First-principles data

formula & space group & theory & absorption of a small sphere in water (400 to 700 nm) [μm²/μm³] & absorption of a small sphere in water (700 to 1350 nm) [μm²/μm³] \\
\hline
ScCu4Au intermetallic & F-43m, no. 216 & r²SCAN & 17 & 7.8 \\
barium silver germanide Ba3Ag4Ge2 & C2/m, no. 12 & r²SCAN & 30 & 5.9 \\
PtZnGa intermetallic & Cm, no. 8 & r²SCAN & 27 & 2.7 \\
Sr2Pd4Ga3Bi & P-4m2 & r²SCAN & 34 & 3.7 \\
palladium copper telluride Pd8Cu2Te & C2/m, no. 12 & r²SCAN & 18 & 4.1 \\
CaAg2Ga6 intermetallic & Immm, no. 71 & r²SCAN & 10 & 5.0 \\
scandium nickel silicide ScNi5Si2 & Immm, no. 71 & r²SCAN & 19 & 4.2 \\
niobium tin antimonide NbSnSb & Fmmm, no. 69 & r²SCAN & 7.9 & 4.3 \\